Simulation summary

compound	symmetry	theory	result	experimental value
rhombohedral Cd1 Sb4 Sc4 Se1	R3m, rhombohedral	PET-MAD-S 1.6 (machine-learned potential)	volume 34.5 Å³/atom	-
trigonal magnesium metavanadate	P-31m, trigonal	r2SCAN	formation energy -2.62 eV/atom	MgV2O6 (C2/m): formation enthalpy = -2208.3 kJ/mol (298 K)
tetragonal carbon dioxide	P4$_{2}$/mnm, tetragonal	optB88-vdW	theoretical smallest direct gap 6.937 eV	-
L12 TaCo$_{3}$	Pm-3m, cubic	LAK	density of states within about 0.2 eV of the Fermi level 0.593 states/eV per atom; mean Fermi velocity 3.088 10⁵ m/s	-